When a surface Ni atom (bonded to 9 Ni, and to N of the adsorbate; 0.1 Å above the adsorbate-free surface's top heavy atom) beside the adsorbed product of the step NH3 → NH2* + H* (NH3 dissociates at a bond to H) on bare Ni(111) (coverage 1.20 per nm²) is calculated with RPBE ΔSCF on r²SCAN+rVV10 geometries (remark: the product may have lower forms; about the mean of a spin-split line), the XPS chemical shift of Ni 2p3/2 from the substrate component is 0.17 eV.
We ran GGA-PBEsol on diffusion of the pair of substitutional S and a vacancy on Co sites along the coincidence interface of Si-terminated CoSi2(111) with Ta-terminated WC-type TaN(0001) (7:12 coincidence cell, rotation angle 10.9°, TaN strained by -2.2% and -2.2%) (remark: the same calculation in r2SCAN missed its lab check; an idealized interface; the defect's lowest form includes an antisite, and might come apart; a path might leave an antisite behind; a lower path may exist) and found that its migration activation energy Ea,m parallel to [-101] is 3.39 eV, its migration activation energy Ea,m parallel to [1-21] is 3.39 eV, its lowest-direction migration energy relative to bulk is 1.05 eV and its migration barrier in the easiest direction minus the bulk's, plus the segregation energy is -0.31 eV.
We ran r²SCAN on the 11 O atoms (those within 4 Å of the defect) at an O vacancy holding one H (charge -1; as H on metal; the missing O was bonded to 3 In; nearest metals In at 2.0 Å, In at 2.1 Å, In at 2.3 Å, In at 3.1 Å and In at 3.3 Å) in amorphous In-Ga-Zn oxide (In:Ga:Zn = 4:1:1) (remark: not checked against measurements; a learned potential made the glass; metals trap two of the electrons, and in HSE06 such forms are almost never as stable as charge +1; includes a lasting rearrangement of the glass; without the cell's charged background, about 0.2 eV higher per unit of positive charge) and found that its mean O 1s ΔBE (initial state, same atoms, defective minus defect-free) is -0.16 eV.
We ran r²SCAN on Si_Hf near the o-Hf0.5Zr0.5O2(100)/a-SiO2 interface (4.5 Å into the orthorhombic Hf0.5Zr0.5O2 from interface 1, at a site bonded to 7 O, Fermi level at the VBM of orthorhombic Hf0.5Zr0.5O2, against Si and hcp Hf) (remark: one site in one model; not checked against measurements) and found that its ΔHf (q = 0) is 4.50 eV, its ΔHf (q = -1) is 8.73 eV and its ΔHf (q = -2) is 12.84 eV.